Calculations on FeCo3Au3 in Cm (-3% uniaxial strain along [100]) with HSE06 yield a theoretical VBM–CBM gap of 0.00 eV.

With optB88-vdW, we obtain for TiPdSi in P-62m a ΔE$_f$ of -0.76 eV per atom.